Calculated properties

Calculations on SiMe3(NMe2) adsorbed on fluorinated α-Al2O3(0001), with 5.1 terminal F and 5.1 bridging F per nm² (molecularly adsorbed at 0.73 per nm²) with r2SCAN+rVV10 (remark: a bond of the surface opens) yield a d_min(N_ads-Al_surf) of 1.98 angstrom, a largest change in Si-N bond length on adsorption of 0.150 angstrom, a largest change in C-N bond length on adsorption of 0.054 angstrom and a largest change in Si-C bond length on adsorption of -0.023 angstrom.